Calculated properties

OH-terminated m-HfO2(001) (7.6 bridging OH nm⁻²), surface Hf atom (bonded to 6 O, and to Cl of the adsorbate; 1.1 Å below the adsorbate-free surface's top heavy atom) beside the adsorbed product of the step O-H* + TaCl5 → O-TaCl4* + HCl, coverage 0.95 per nm²; PBEsol ΔSCF on r2SCAN+rVV10 geometries (remark: its lab check passed, but had no case like this; the product may have lower forms; less sure for a transition metal in a compound); XPS chemical shift of Hf 4f7/2 from the substrate component: 0.27 eV